DFT results

Pca21-phase ZrO2 doped with 6.25% Y and 3.12% Si (cation-site basis) and containing 1.56% compensating O vacancies (O-site basis), zero stress, single Zr29Y2SiO63 SQS, lowest-energy unconstrained switching path found, 32 f.u. reversed
functional: DFT-r2SCAN
remark: not checked against measurements; its saddle is one of uniform reversal
activation barrier for ferroelectric switching: 38.8 meV per formula unit

Gd-substituted wurtzite Al0.75Sc0.25N (12.5% cation-site substitution), zero stress, single Al30Sc12Gd6N48 SQS, lowest-energy unconstrained switching path found, 48 f.u. reversed
functional: HSE06 on r2SCAN+rVV10 geometries
remark: not checked against measurements
activation barrier for ferroelectric switching: 44.6 meV per formula unit

HfO2, polar orthorhombic phase (Pca21), (011) thin film, -3% biaxial misfit strain, collective polarization reversal with O²⁻ moving across the cation layers, via space group Pbcm
functional: r2SCAN+rVV10
remark: not checked against measurements
activation barrier for ferroelectric switching: 150.5 meV per formula unit
spontaneous polarization Ps (half the switched charge along c): 65.8 μC/cm²
out-of-plane Ps: 47.9 μC/cm²

Sc-substituted wurtzite GaN (29.2% cation-site substitution), zero stress, single Ga34Sc14N48 SQS, lowest-energy unconstrained switching path found, 48 f.u. reversed
functional: DFT-PBEsol
remark: not checked against measurements
activation barrier for ferroelectric switching: 81.6 meV per formula unit

polar orthorhombic (Pca21) ZrO2 with Si on 6.25% of the cation sites and uncompensated vacancies on 1.56% of the O sites, stress-free, one quasi-random Zr30Si2O63 cell, uniform polarization reversal with the polar and spacer layers swapping roles
functional: r2SCAN+rVV10
remark: not checked against measurements
activation barrier for ferroelectric switching: 31.8 meV per formula unit
energy difference between the reversed and initial states at fixed dopant positions: 25.6 meV per formula unit
spontaneous polarization Ps (half the switched charge along c): 41.7 μC/cm²

polar o-Hf0.5Zr0.5O2 with 6.25% of the cations replaced by Sc and 1.56% of the O sites left vacant as compensation, Hf15Zr15Sc2O63 SQS (one configuration), (001) film strained biaxially by +2%, collective polarization reversal, anions crossing the cation planes, Pbcm-mediated
functional: DFT-r2SCAN
remark: not checked against measurements
activation barrier for ferroelectric switching: 170.1 meV per formula unit
energy difference between the reversed and initial states at fixed dopant positions: 2.9 meV per formula unit
spontaneous polarization Ps (half the switched charge along c): 71.2 μC/cm²

polar o-ZrO2 with 12.5% of the cations replaced by Fe and 3.12% of the O sites left vacant as compensation, zero stress, single Zr28Fe4O62 SQS cell, homogeneous polarization switching with polar and spacer layers interchanged
functional: HSE06 on r2SCAN+rVV10 geometries
remark: not checked against measurements
activation barrier for ferroelectric switching: 61.8 meV per formula unit

polar orthorhombic (Pca21) ZrO2 with Ge on 6.25% of the cation sites, (111) film at +1% biaxial strain, one quasi-random Zr30Ge2O64 cell, uniform polarization reversal through the tetragonal structure
functional: r2SCAN+rVV10
remark: not checked against measurements
activation barrier for ferroelectric switching: 20.2 meV per formula unit
energy difference between the reversed and initial states at fixed dopant positions: 14.8 meV per formula unit
spontaneous polarization Ps (half the switched charge along c): 40.5 μC/cm²
out-of-plane Ps: 23.4 μC/cm²

wurtzite Al0.67Sc0.33N with Lu on 2.08% of the cation sites, stress-free, one quasi-random Al31Sc16LuN48 cell, lowest unconstrained path found for polarization reversal in 48 formula units
functional: HSE06 on r2SCAN+rVV10 geometries
remark: not checked against measurements
activation barrier for ferroelectric switching: 60.2 meV per formula unit

ZrO2, polar orthorhombic phase (Pca21), coherent (nucleation-free) switching with polar-spacer role reversal, (001) film, -3% biaxial strain
functional: r2SCAN+rVV10
remark: not checked against measurements
activation barrier for ferroelectric switching: 49.2 meV per formula unit
spontaneous polarization Ps (half the switched charge along c): 64.3 μC/cm²

polar o-ZrO2 with 6.25% of the cations replaced by Al and 1.56% of the O sites left vacant as compensation, Zr30Al2O63 SQS (one configuration), (111) film strained biaxially by +2%, collective polarization reversal, anions crossing the cation planes, Pbcm-mediated
functional: HSE06 on r2SCAN+rVV10 geometries
remark: not checked against measurements; the polar phase is strongly distorted
activation barrier for ferroelectric switching: 174.7 meV per formula unit

polar o-HfO2 with 3.12% of the cations replaced by Ba and 1.56% of the O sites left vacant as compensation, (111) layer, +1% biaxial strain, one quasi-random Hf31BaO63 structure, lowest polarization-inversion path found with no constraint on the path, 32 formula units
functional: HSE06 on r2SCAN+rVV10 geometries
remark: not checked against measurements
activation barrier for ferroelectric switching: 63.3 meV per formula unit

polar orthorhombic (Pca21) ZrO2 with Ge on 9.38% of the cation sites, stress-free, one quasi-random Zr29Ge3O64 cell, lowest unconstrained path found for polarization reversal in 32 formula units
functional: DFT (LDA)
remark: not checked against measurements; the polar phase is strongly distorted; the path passes a structure below both polar states
activation barrier for ferroelectric switching: 1.6 meV per formula unit

Mg-substituted wurtzite Al0.75Sc0.25N, 6.25% on cation sites, with 2.08% of N sites vacant to compensate, zero pressure, single Al33Sc12Mg3N47 SQS realization, uniform (no nucleation or domain walls) switching through the layered hexagonal structure
functional: DFT-PBEsol
remark: not checked against measurements
activation barrier for ferroelectric switching: 63.0 meV per formula unit
energy difference between the reversed and initial states at fixed dopant positions: 8.0 meV per formula unit

polar o-Hf0.5Zr0.5O2 with 3.12% of the cations replaced by Ca and 1.56% of the O sites left vacant as compensation, (001) layer, +3% biaxial strain, one quasi-random Zr16Hf15CaO63 structure, lowest polarization-inversion path found with no constraint on the path, 32 formula units
functional: DFT (LDA)
remark: not checked against measurements; the path passes a structure below both polar states; its saddle is one of uniform reversal
activation barrier for ferroelectric switching: 11.1 meV per formula unit

wurtzite AlN with a Sc cation site fraction of 25% and every dopant column along c fully occupied, no applied stress, Al36Sc12N48 supercell, polarization reversed uniformly by way of the layered hexagonal phase
functional: HSE06 on r2SCAN+rVV10 geometries
remark: not checked against measurements
activation barrier for ferroelectric switching: 132.9 meV per formula unit

polar o-ZrO2 with 6.25% of the cations replaced by Pb and 3.12% of the O sites left vacant as compensation, zero stress, single Zr30Pb2O62 SQS, lowest-energy unconstrained switching path found, 32 f.u. reversed
functional: DFT-PBEsol
remark: not checked against measurements
activation barrier for ferroelectric switching: 28.1 meV per formula unit

wurtzite AlN co-doped with Zn (4.17% of cation sites) and Si (4.17% of cation sites), zero pressure, single Al44Zn2Si2N48 SQS realization, uniform (no nucleation or domain walls) switching through the layered hexagonal structure
functional: DFT-PBEsol
remark: not checked against measurements
activation barrier for ferroelectric switching: 218.2 meV per formula unit
energy difference between the reversed and initial states at fixed dopant positions: 0.7 meV per formula unit
spontaneous polarization Ps (half the switched charge along c): 134.8 μC/cm²

polar orthorhombic (Pca21) ZrO2 with Ta on 12.5% of the cation sites and N on 6.25% of the anion sites, stress-free, one Zr28Ta4O60N4 SQS, homogeneous ferroelectric reversal along the tetragonal-mediated path
functional: HSE06 on r2SCAN+rVV10 geometries
remark: not checked against measurements
activation barrier for ferroelectric switching: 46.2 meV per formula unit

wurtzite GaN with Lu on 8.33% of the cation sites, (0001) film at +3% biaxial strain, one quasi-random Ga44Lu4N48 cell, lowest unconstrained path found for polarization reversal in 48 formula units
functional: DFT-r2SCAN
remark: not checked against measurements
activation barrier for ferroelectric switching: 87.6 meV per formula unit

B-substituted wurtzite GaN (25% cation-site substitution), zero pressure, single Ga36B12N48 SQS realization, uniform (no nucleation or domain walls) switching through the layered hexagonal structure
functional: DFT-PBEsol
remark: not checked against measurements
activation barrier for ferroelectric switching: 356.0 meV per formula unit
energy difference between the reversed and initial states at fixed dopant positions: -0.4 meV per formula unit

polar o-Hf0.5Zr0.5O2 with 6.25% of the cations replaced by Ga and 1.56% of the O sites left vacant as compensation, (001) layer under equibiaxial strain of -2%, one Hf15Zr15Ga2O63 special quasi-random cell, domain-wall-free switching with interchange of spacer and polar sublayers
functional: HSE06 on r2SCAN+rVV10 geometries
remark: not checked against measurements
activation barrier for ferroelectric switching: 47.0 meV per formula unit

wurtzite GaN with germanium substituted on 6.25% of cation sites and a compensating cation-vacancy concentration of 2.08% of cation sites, zero stress, single Ga44Ge3N48 SQS, lowest-energy unconstrained switching path found, 48 f.u. reversed
functional: DFT (LDA)
remark: not checked against measurements
activation barrier for ferroelectric switching: 102.2 meV per formula unit

Pca21-phase ZrO2 doped with 12.5% Y and 6.25% Ti (cation-site basis) and containing 3.12% compensating O vacancies (O-site basis), zero stress, single Zr26Y4Ti2O62 SQS, lowest-energy unconstrained switching path found, 32 f.u. reversed
functional: DFT-r2SCAN
remark: not checked against measurements; the polar phase is strongly distorted
activation barrier for ferroelectric switching: 53.4 meV per formula unit

La-substituted wurtzite Al0.67Sc0.33N (8.33% cation-site substitution), (0001) film with εxx = εyy = -3% in the film plane, one Al28Sc16La4N48 SQS supercell, all dipoles reversed together via the layered hexagonal structure
functional: DFT (LDA)
remark: not checked against measurements
activation barrier for ferroelectric switching: 445.6 meV per formula unit
energy difference between the reversed and initial states at fixed dopant positions: 13.2 meV per formula unit
spontaneous polarization Ps (half the switched charge along c): 122.4 μC/cm²

polar o-HfO2 with 3.12% of the cations replaced by Mg and 1.56% of the O sites left vacant as compensation, Hf31MgO63 SQS (one configuration), (001) film strained biaxially by +3%, collective polarization reversal, anions crossing the cation planes, Pbcm-mediated
functional: r2SCAN+rVV10
remark: not checked against measurements
activation barrier for ferroelectric switching: 169.3 meV per formula unit
energy difference between the reversed and initial states at fixed dopant positions: 0.0 meV per formula unit
spontaneous polarization Ps (half the switched charge along c): 72.8 μC/cm²

polar orthorhombic (Pca21) Hf0.5Zr0.5O2 with Ti on 6.25% of the cation sites, (111) film at 0% biaxial strain, one quasi-random Hf15Zr15Ti2O64 cell, lowest unconstrained path found for polarization reversal in 32 formula units
functional: DFT (LDA)
remark: not checked against measurements
activation barrier for ferroelectric switching: 47.7 meV per formula unit

polar orthorhombic (Pca21) ZrO2 with Gd on 6.25% of the cation sites and compensating vacancies on 1.56% of the O sites, (111) film at +2% biaxial strain, one quasi-random Zr30Gd2O63 cell, uniform polarization reversal with oxygen crossing the cation planes, through Pbcm
functional: DFT (LDA)
remark: not checked against measurements
activation barrier for ferroelectric switching: 161.8 meV per formula unit
energy difference between the reversed and initial states at fixed dopant positions: -0.4 meV per formula unit
spontaneous polarization Ps (half the switched charge along c): 72.9 μC/cm²

polar o-HfO2 with 3.12% of the cations replaced by Mn and 1.56% of the O sites left vacant as compensation, zero stress, single Hf31MnO63 SQS, lowest-energy unconstrained switching path found, 32 f.u. reversed
functional: r2SCAN+rVV10
remark: not checked against measurements
activation barrier for ferroelectric switching: 55.0 meV per formula unit

polar o-HfO2 with 6.25% of the cations replaced by Al and 1.56% of the O sites left vacant as compensation, (111) layer under equibiaxial strain of -1%, one Hf30Al2O63 special quasi-random cell, domain-wall-free switching with interchange of spacer and polar sublayers
functional: HSE06 on r2SCAN+rVV10 geometries
remark: not checked against measurements; may be too low, as this method's own top may lie elsewhere; another path to the same state is lower
activation barrier for ferroelectric switching: 30.2 meV per formula unit

Gd-substituted wurtzite AlN (16.7% cation-site substitution), (0001) film with εxx = εyy = +1% in the film plane, one Al40Gd8N48 SQS supercell, all dipoles reversed together via the layered hexagonal structure
functional: DFT (LDA)
remark: not checked against measurements
activation barrier for ferroelectric switching: 334.4 meV per formula unit
energy difference between the reversed and initial states at fixed dopant positions: 5.7 meV per formula unit

polar o-ZrO2 with 6.25% of the cations replaced by Sc and 1.56% of the O sites left vacant as compensation, Zr30Sc2O63 SQS (one configuration), (111) film strained biaxially by -2%, collective polarization reversal, o-t-o path
functional: DFT-r2SCAN
remark: not checked against measurements; probably an upper bound
activation barrier for ferroelectric switching: 23.0 meV per formula unit